Simulation summary

a-GaZnO (Ga:Zn = 1:5), Zn atom (neighbours O at 1.91, 2.02 and 2.03 Å; H at 1.70 Å; nearest metal Zn at 2.79 Å; 1.7 Å from the defect) at an O vacancy holding two H (charge 0; as two H on metals; the missing O was bonded to 1 Ga and 3 Zn; nearest metals Ga at 1.8 Å, Zn at 2.0 Å, Zn at 2.7 Å, Zn at 2.8 Å and Zn at 3.1 Å)
functional: HSE06 on r2SCAN geometries
remark: such values missed their lab check; a learned potential made the glass
⁶⁷Zn quadrupolar coupling constant C_Q: 18.4 MHz
electric field gradient asymmetry parameter: 0.71